lutetium-doped ZrO2, antipolar orthorhombic phase (Pbca), 6.25% of cation sites doped, 1.56% of oxygen sites vacant as compensation, polar-phase (111) in-plane lattice, ε∥ = 0%, this phase in its lowest-energy epitaxial orientation, single quasirandom Zr30Lu2O63 supercell by r2SCAN+rVV10 => effective coordination of Lu atoms 6.4, mean bond distance of Lu to its bonded neighbours 2.220 Å, effective coordination of Zr atoms 6.7, mean bond distance of Zr to its bonded neighbours 2.148 Å, effective coordination of O atoms 3.4, mean bond distance of O to its bonded neighbours 2.150 Å
lutetium-doped HfO2, antipolar orthorhombic phase (Pbca), 6.25% of cation sites doped, 1.56% of oxygen sites vacant as compensation, polar-phase (111) in-plane lattice, ε∥ = +2%, this phase in its lowest-energy epitaxial orientation, single quasirandom Hf30Lu2O63 supercell by r2SCAN+rVV10 => effective coordination of Lu atoms 6.4, mean bond distance of Lu to its bonded neighbours 2.234 Å, effective coordination of Hf atoms 6.7, mean bond distance of Hf to its bonded neighbours 2.144 Å, effective coordination of O atoms 3.4, mean bond distance of O to its bonded neighbours 2.147 Å